| compound | case | functional | CBM depth below vacuum [eV] |
|---|---|---|---|
| HAlO2 | sheet, +2.4% uniaxial strain in its plane, at right angles to a shortest lattice vector | DFT (PBE) | 1.45 |
| GeBiSbS4 | sheet | MS2 | 4.88 |